Calculated properties

MnCs2PF (space group P4/nmm, #129); r²SCAN; ρ_calc: 4.46 g/cm3; decomposition energy ΔEd (compound minus competing phases): 10 meV/atom; atomization energy per atom: 3.30 eV atom⁻¹
Nb5B2P (space group I4/mcm, #140); r²SCAN; ρ_calc: 7.74 g/cm3; atomization energy per atom: 6.84 eV atom⁻¹; total DOS at the Fermi energy: 0.214 per eV per atom
Li15Mn7SbO24 (space group C2); r2SCAN+U; ρ_calc: 4.10 g/cm3; decomposition energy ΔEd (compound minus competing phases): 19 meV/atom
Co2Sr2O5 (space group Pmc2_1, #26); r2SCAN+U; ρ_calc: 5.17 g/cm3; decomposition energy ΔEd (compound minus competing phases): 1 meV/atom
Na2AgBr3 (space group P4/nmm); optB86b-vdW; ρ_calc: 4.31 g/cm3; decomposition energy ΔEd (compound minus competing phases): 6 meV/atom
TiCu2F8 (space group P-1, #2); r2SCAN+U; ρ_calc: 3.83 g/cm3
AlEu2SiO6 (space group Fm-3m, #225); r²SCAN; ρ_calc: 7.48 g/cm3; atomization energy per atom: 6.24 eV atom⁻¹; total DOS at the Fermi energy: 0.874 per eV per atom
FeNiLa2O6 (space group R-3, #148); r2SCAN+U; ρ_calc: 6.88 g/cm3; total DOS at the Fermi energy: 0.12 per eV per atom
CsAuF4 (cesium tetrafluoroaurate(III)) (space group Immm, #71); r²SCAN; ρ_calc: 5.94 g/cm3; decomposition energy ΔEd (compound minus competing phases): -101 meV/atom; atomization energy per atom: 3.24 eV atom⁻¹
HfYbCe2O6 (space group P2_1/c, #14); r2SCAN+U; ρ_calc: 8.44 g/cm3; decomposition energy ΔEd (compound minus competing phases): 14 meV/atom
TaAgS2 (space group P6_3mc, #186); r2SCAN+rVV10; ρ_calc: 8.21 g/cm3; decomposition energy ΔEd (compound minus competing phases): 42 meV/atom; atomization energy per atom: 5.29 eV atom⁻¹; total DOS at the Fermi energy: 0.07 per eV per atom
Lu2YAl3 (space group P-3m1); r²SCAN; ρ_calc: 6.53 g/cm3; decomposition energy ΔEd (compound minus competing phases): 37 meV/atom; atomization energy per atom: 4.34 eV atom⁻¹; total DOS at the Fermi energy: 0.34 per eV per atom
CrCuRbF6 (space group C2, #5); r2SCAN+U; ρ_calc: 3.88 g/cm3; decomposition energy ΔEd (compound minus competing phases): -7 meV/atom
CoFe2 (space group I4/mmm, #139); r²SCAN; ρ_calc: 8.20 g/cm3; decomposition energy ΔEd (compound minus competing phases): -1 meV/atom; atomization energy per atom: 4.85 eV atom⁻¹; total DOS at the Fermi energy: 0.31 per eV per atom
InBe2AgTe4 (space group I-42m, #121); r2SCAN+rVV10; ρ_calc: 5.66 g/cm3; decomposition energy ΔEd (compound minus competing phases): 51 meV/atom; atomization energy per atom: 3.29 eV atom⁻¹
FeCd6O8 (space group I4/mmm, #139); r2SCAN+U; ρ_calc: 7.12 g/cm3; decomposition energy ΔEd (compound minus competing phases): 47 meV/atom